Calculated properties

Calculations on HCl* → Cl* + H* on Cl-precovered Rh(211) (5.6 Cl atoms/nm²) (in-plane cell area 1.07 nm²) with harmonic transition-state theory on optB88-vdW//rev-vdW-DF2 (remark: the same calculation in rev-vdW-DF2 missed its lab check on clean surfaces' barriers) yield a log10 of the forward rate constant in s⁻¹ (200 °C) of 12.4, a log10 of the forward rate constant in s⁻¹ (300 °C) of 12.4, a log10 of the forward rate constant in s⁻¹ (400 °C) of 12.5 and a log10 of the backward rate constant in s⁻¹ (300 °C, per site at unit coverages) of 8.6.